Q: What does DFT (r2SCAN) give for an additional atom of rhodium in CoSi2 in Fm-3m, #225 (on a Co site, having kicked out the Co atom)?
A: The distance from the Rh defect atom to the nearest Co site of the perfect lattice is 0.08 angstrom.